Computed values

Compound	Symmetry	System	Theory	Remark	Result
AlAs (aluminum arsenide)	F-43m	knocked-on arsenic atom, single 17.2 eV recoil along [0.17 -1 0.01] in a 144-atom cell at 0 K, 4-fold Al coordination, launched 48° from the vector to a bonded neighbour, initial line of flight passing 1.6 Å from the Al atom 4.4 Å ahead	r2SCAN molecular dynamics	-	final N_vac(Al) 0.00; final N_vac(As) 1; total number of atoms left in interstitial, off-lattice or antisite positions 2; number of same-species replacements 0.00; final displacement of the primary knock-on atom 4.9 Å
amorphous In-Zn oxide (In:Zn = 5:1)	-	O atom (neighbours In at 2.13 Å (which has 5 O), In at 2.16 Å (5 O), In at 2.28 Å (6 O), In at 2.38 Å (5 O); 2.61 Å from the defect) at interstitial H (charge -1; as H on metal; nearest metals In at 1.9 Å, In at 1.9 Å, In at 2.3 Å, In at 3.0 Å and Zn at 3.6 Å)	HSE06 ΔSCF on r2SCAN geometries	not checked against measurements; a learned potential made the glass; usually not the lowest form at this charge; without the cell's charged background, about 0.2 eV higher per unit of positive charge	EB(O 1s) − ⟨EB(O 1s, defect-free film)⟩ -0.44 eV
hydroxylated h-La2O3(0001) with 10.0 OH nm⁻²	-	F atom (bonded to La of the surface; accepting 2 H bonds from O) of reacted ClF3 (split into ClF2 (on La) and F (on La)), areal coverage of 0.83 per square nanometer	r2SCAN ΔSCF on r2SCAN+rVV10 geometries	its lab check passed, but had no case like this; one of several forms of this termination; the surface is metastable, as it has a lower form; other products may be lower; a little less sure, as it converged slowly	F 1s BE (vs. E_vac of the adsorbate-free surface, one-point calibration to experiment) 687.32 eV
heavily Cd-doped GaAlAs2 (P-4m2) with 6.25% substitution on the Ga sublattice (6.8×10²⁰ cm⁻³)	-	ordered alloy supercell, periodic charge-neutral doping, pristine r2SCAN lattice constants, SOC not included	TASK on r2SCAN geometries	not checked against measurements	rigid-band Fermi energy measured downward from the valence band edge of the dopant-free host at matched hole density 0.192 eV; N(EF) of the undoped host with rigid bands at the same hole concentration 5.7e+21 per eV per cm³
decomposition of AlH(CH3)2* to Al(CH3)2* + H* over aluminum-terminated Al3Ti(110) with preadsorbed bromine (8.6 atoms/nm²)	-	slab area 1.4 × 10⁻¹⁴ cm² per cell	optB88-vdW//rev-vdW-DF2	the same calculation in rev-vdW-DF2 missed its lab check on clean surfaces' barriers; the layer has a lower arrangement that the search missed; the surface itself rearranges; counts from the reactant's rearranged layer; may include a further rebuilding of the surface; a lower path, on which other bonds change too, may exist; it binds differently on the clean surface	transition-state destabilization relative to the clean surface, both energies referenced to the gas (positive = less stable) 0.44 eV
reaction TiI4(g) + 4 SiH2Cl2(g) → TiSi2(s) + SiCl2(g) + SiI2(g) + 6 HCl(g) + 2 HI(g)	-	-	CCSD(T) with measured sublimation enthalpies and rev-vdW-DF2's formation energy of the solid	-	reaction enthalpy at 298 K 8.18 eV
aqueous-phase H2O2 oxidation of the Si(OH)3-SiH2OH cluster model of Si at its Si-Si bond	-	1 M etchant, +3 explicit H2O, multi-step oxidation	ωB97M-V/C-PCM//B3LYP-D4	this method missed its lab check	Gibbs free energy of the reactant complex relative to the separated reactants at 25 °C 14.6 kJ/mol; first transition-state Gibbs energy referenced to infinitely separated reactants (silicon–oxygen bond formation and 2 hydrogen transfers, 25 °C) 78.1 kJ/mol; free-energy difference at 25 °C (first intermediate, an adduct, minus separated reactants) 70.4 kJ/mol; relative free energy at 25 °C of the adduct formed as the second intermediate, with the sum of the isolated reactants set to zero 50.6 kJ/mol; Gibbs energy of the third transition state relative to the separated reactants (Si-O forms, Si-Si breaks, O-O breaks and 2 H transfers, 25 °C) 95.9 kJ/mol; G_rel of the product complex (25 °C, reference: infinitely separated reactants) -579.3 kJ/mol
substitutional Ga on an Hf site near the amorphous HfO2/amorphous In3GaZn2O8 interface	-	within a-HfO2, 1.4 Å beyond interface 1, first shell of 6 O	DFT-r2SCAN	one site in one model; shallow levels aren't counted	stable defect charge from VBM to CBM of amorphous In3GaZn2O8 -1 e